compound & space group & theory & mixing energy relative to SnSi₃ and GeSi₃ in the P3m1 structure [meV atom⁻¹] \\
\hline
Sn2GeSi9 & P31m & DFT (PBE) & -2.249 \\